First-principles data

According to HSE06, the half-Heusler lithium zinc arsenide(110) surface (16.6 Å slab) has a surface energy σ of 0.55 J/m².
At the HSE06 level, Si substituting for C (next to 4 Ta and 2 W) in Ta5WC6 (space group C2/m) (1 in 18) (remark: doubtful: it includes the strain energy of another functional's geometry) shows a ΔE_sub of 3.34 eV.
According to HSE06, the In3MgSr(100) surface (space group I-4m2) (4.7 Å slab) (remark: doubtful: it includes the strain energy of another functional's geometry) has a surface energy σ of 0.68 J/m².
At the TASK level, the AlBaPdZn(11-20) surface (space group R3m) (10.9 Å slab) shows an electronic DOS in a window of about ±0.2 eV centered on the Fermi energy of 0.516 states/eV per atom.
At the r²SCAN level, Ag4CdHgSe2Si2Te6 (space group Cm) shows an E_form of -0.22 eV atom⁻¹.
According to HSE06, a Cu_Ir center in Cu3Au-type Ir3Ti (substitution level 1/24) has an electronic DOS in a window of about ±0.4 eV centered on the Fermi energy of 0.491 states/eV per atom.
At the r²SCAN level, a Ta_Zr center (6-fold site) in C4Sc2Zr3 (space group C2/m) (substitution level 1/9) shows an electronic DOS in a window of about ±0.4 eV centered on the Fermi energy of 0.322 states/eV per atom.
According to r2SCAN+SOC, the (100) surface of CaAu4Cd2 (space group I4/mmm) (3.5 Å film) (remark: doubtful: it includes the strain energy of another functional's geometry) has a surface energy σ of 1.11 J/m².
At the HISS level, the Ru2Y3Zn(101) surface (space group P4/mmm) (12.9 Å slab) shows a WF of 3.35 eV.
At the rev-vdW-DF2 level, the (100) surface of Ga4AlPSb4 (space group Imm2) (8.5 Å film) (remark: doubtful: it includes the strain energy of another functional's geometry) shows a surface energy σ of 0.60 J/m².
According to HSE06, a neutral Sc_Ir center in CuIr2Sc3 (space group P4/mmm) (supercell size: 24 atoms, reference: pure elements) (remark: doubtful: it includes the strain energy of another functional's geometry) has a formation energy of 3.37 eV.
According to r²SCAN, the Bi2Pd5Sr(001) surface (space group Immm) (17.2 Å slab) has a surface energy σ of 0.96 J/m².
According to SCAN+rVV10, the (11-20) surface of CaHfN2 (space group R-3m) (11.4 Å film) has a conduction band minimum below the vacuum level of 2.30 eV.
According to r²SCAN, ZrAg2 (space group I4/mmm) has an electronic DOS in a window of about ±0.2 eV centered on the Fermi energy of 0.526 states/eV per atom and an average vF of 2.475 10⁵ m/s.
At the r2SCAN+rVV10 level, the As3Fe2Ti4(010) surface (space group Amm2) (11.1 Å slab) (remark: doubtful) shows a magnetic moment of 0.43 μB per atom.
At the r2SCAN+SOC level, Ac substituting for Ba in BaY2O4 (space group Cmcm) (1 in 4) shows a ΔE_sub of 0.05 eV.
According to HSE06, Y4HfC3N2 (space group Cm) has an electronic DOS in a window of about ±0.4 eV centered on the Fermi energy of 0.388 states/eV per atom.
According to HISS, the AlCuSSe(010) surface (space group Cc) (11.5 Å slab) has a calculated smallest direct gap of 3.499 eV.
According to r²SCAN, a neutral S_i center in S3Zr2 (space group P-31c) (supercell of 40 atoms, under sulfur-rich conditions) has a formation energy of 1.53 eV.
According to r²SCAN, AgAu6In2 (space group P42/mnm) has a volume per atom of 18.2 Å³/atom.
At the HISS level, C2HfN3Ti4 (space group I4mm) shows a calculated VBM–CBM gap of 0.00 eV.
At the HSE06 level, In substituting for Ga in SrAu2ZnGa (space group I-4m2) (1 in 5) shows an electronic DOS in a window of about ±0.4 eV centered on the Fermi energy of 0.410 states/eV per atom.
According to r²SCAN, the (10-11) surface of YAlSi2 (space group P-3m1) (10.1 Å film) has a surface energy σ of 1.45 J/m².
At the PBEsol+DMFT level, Cr3N8W5 (space group P3m1) shows a largest paramagnetic-state d-shell local moment at long times of 1.928 μB and a highest instantaneous on-site magnetic moment of the d electrons of 2.487 μB.
At the r²SCAN level, a neutral Vac_Ga center in GaIrV6 (space group Pm-3) (periodic cell with 32 atoms) shows a mean outward NN displacement Δr around the defect of -0.014 Å and a maximum atomic displacement in the host lattice of 0.022 Å.
According to GAM, a Nb_Cr center in CrN2 (chromium dinitride) (space group P63/mmc) (substitution level 1/18) has a ΔE_sub of -0.04 eV.
According to PBEsol, Fe3N2 (space group Pnma) has a magnetic moment of 0.99 μB per atom.
According to r²SCAN, a Cd_Zn center in Al6FeZn2 (space group P31m) (substitution level 1/12) has a ΔE_sub of 0.74 eV.
According to HSE06, CuLi5Zn (space group C2) has an electronic DOS in a window of about ±0.4 eV centered on the Fermi energy of 0.325 states/eV per atom.
According to HSEsol, a slab cut parallel to the (100) plane of Au2InNi (t_film ≈ 8 Å, surface ∥ parent {110}_tet, Ag replacing the outermost In) (remark: doubtful) has a WF of 4.68 eV.
According to SevenNet-l3i5 (machine-learned potential), Ba2Hf3O12Pb2Zr (space group P-4m2) has a max. Γ phonon freq. (computed cell) of 793.4 cm^-1.
According to HSE06, the (100) surface of LaRh2P2 (space group P4/nmm) (8.3 Å film) (remark: doubtful: it includes the strain energy of another functional's geometry) has a surface energy σ of 1.11 J/m².